When an ordered monolayer of the thiol C8H18S (R-SH → RS* + ½ H2, R = octyl) on theta-TaN(0001) terminated by Ta (5.38 molecules per square nanometre, with 2 in the computational cell) is calculated with rev-vdW-DF2, the number of gauche dihedrals in the tail chains is 0 per cell, the avg. no. of bonds to substrate is 3 per molecule and the bond length ⟨r(S_mol–Ta_surf)⟩ is 2.52 Å.
When an ordered monolayer of the thiol C11H24S (R-SH → RS* + H*, R = undecyl, H* on a surface anion) on bare wurtzite ZnO(10-10) (3.98 molecules per nm², 2 per cell) is calculated with rev-vdW-DF2, the number of gauche dihedrals in the tail chains is 0 per cell, the avg. no. of bonds to substrate is 1.5 per molecule and the bond length ⟨r(S_mol–Zn_surf)⟩ is 2.34 Å.
We ran rev-vdW-DF2 on an ordered monolayer of the phosphonic acid C6H6F9O3P (R-PO(OH)2 → RPO3H* + ½ H2, R = 1H,1H,2H,2H-perfluorohexyl) on bare Al(111) substrate (3.63 molecules per square nanometre, with 1 in the computational cell) and found that its number of gauche dihedrals in the tail chains is 0 per cell, its avg. no. of bonds to substrate is 2 per molecule and its bond length ⟨r(O_mol–Al_surf)⟩ is 1.93 Å.
When an ordered monolayer of the sulfonic acid C18H38O3S (R-SO3H → RSO3* + H*, R = octadecyl, H* on a surface anion) on bare tetragonal SrTiO3(001), TiO2-ended (3.3 molecules per square nanometre, with 1 in the computational cell) is calculated with rev-vdW-DF2, the number of gauche dihedrals in the tail chains is 0 per cell, the avg. no. of bonds to substrate is 2 per molecule and the bond length ⟨r(O_mol–Ti_surf)⟩ is 2.09 Å.
We ran rev-vdW-DF2 on an ordered monolayer of the amine C8H19N (R-NH2 → RNH2*, R = octyl) on unfunctionalized MgO(100) (4.55 molecules per square nanometre, with 2 in the computational cell) and found that its number of gauche dihedrals in the tail chains is 0 per cell, its avg. no. of bonds to substrate is 1 per molecule and its bond length ⟨r(N_mol–Mg_surf)⟩ is 2.32 Å.
We ran rev-vdW-DF2 on an ordered monolayer of the alkene C14H28 (Ge-H* + R-CH=CH2 → Ge-CH2CH2R*, R = dodecyl) on (111)-oriented germanium passivated with one hydrogen atom on each topmost atom (3.61 molecules per square nanometre, with 1 in the computational cell) and found that its number of gauche dihedrals in the tail chains is 0 per cell, its avg. no. of bonds to substrate is 1 per molecule and its adsorbate–surface C–Ge bond length is 2.01 Å.
When an ordered monolayer of the alkyne C12H5F17 (C-H* + R-C≡CH → C-CH=CHR*, R = 1H,1H,2H,2H-perfluorodecyl) on diamond(111), with one H on each top C atom (2.61 molecules per nm², 1 per cell) is calculated with rev-vdW-DF2, the number of gauche dihedrals in the tail chains is 0 per cell, the avg. no. of bonds to substrate is 1 per molecule and the bond length from the molecule's C to the surface's C is 1.52 Å.
We ran rev-vdW-DF2 on an ordered monolayer of the carboxylic acid C12H22O2 (R-COOH → RCOO* + ½ H2, R = undec-10-enyl) on bare Pt(111) substrate (3.75 molecules per square nanometre, with 1 in the computational cell) and found that its number of gauche dihedrals in the tail chains is 0 per cell, its avg. no. of bonds to substrate is 2 per molecule and its bond length ⟨r(O_mol–Pt_surf)⟩ is 2.12 Å.
We ran rev-vdW-DF2 on an ordered monolayer of the phosphonic acid C11H25O3P (R-PO(OH)2 → RPO3H* + ½ H2, R = undecyl) on unfunctionalized RuAl(110) (3.19 molecules per square nanometre, with 2 in the computational cell) (remark: r2SCAN+rVV10's magnetism here may be an artefact) and found that its number of gauche dihedrals in the tail chains is 0 per cell, its avg. no. of bonds to substrate is 3 per molecule, its bond length ⟨r(O_mol–Al_surf)⟩ is 1.95 Å and its bond length ⟨r(O_mol–Ru_surf)⟩ is 2.43 Å.
We ran rev-vdW-DF2 on an ordered monolayer of the carboxylic acid C12H25NO2 (R-COOH → RCOO* + ½ H2, R = 11-aminoundecyl) on unfunctionalized TiN(100) (3.2 molecules per square nanometre, with 2 in the computational cell) and found that its number of gauche dihedrals in the tail chains is 0 per cell, its avg. no. of bonds to substrate is 2 per molecule and its bond length ⟨r(O_mol–Ti_surf)⟩ is 2.08 Å.
When an ordered monolayer of the carboxylic acid C13H26O2 (R-COOH → RCOO* + H*, R = dodecyl, H* on a surface anion) on bare α-Al2O3(1-102) (2.74 molecules per nm², 2 per cell) is calculated with rev-vdW-DF2, the number of gauche dihedrals in the tail chains is 0 per cell, the avg. no. of bonds to substrate is 2 per molecule and the bond length ⟨r(O_mol–Al_surf)⟩ is 1.90 Å.
We ran rev-vdW-DF2 on an ordered monolayer of the carboxylic acid C7H5F9O2 (R-COOH → RCOO* + ½ H2, R = 1H,1H,2H,2H-perfluorohexyl) on bare NiAl(110) (2.47 molecules per nm², 2 per cell) and found that its number of gauche dihedrals in the tail chains is 0 per cell, its avg. no. of bonds to substrate is 2 per molecule and its bond length ⟨r(O_mol–Al_surf)⟩ is 1.90 Å.
We ran rev-vdW-DF2 on an ordered monolayer of the phosphonic acid C10H6F17O3P (R-PO(OH)2 → RPO3H* + H*, R = 1H,1H,2H,2H-perfluorodecyl, H* on a surface anion) on unfunctionalized GaN(10-10) (2.03 molecules per square nanometre, with 1 in the computational cell) (remark: protons moved, so the layer isn't quite the equation's product) and found that its number of gauche dihedrals in the tail chains is 0 per cell, its avg. no. of bonds to substrate is 2 per molecule and its bond length ⟨r(O_mol–Ga_surf)⟩ is 1.85 Å.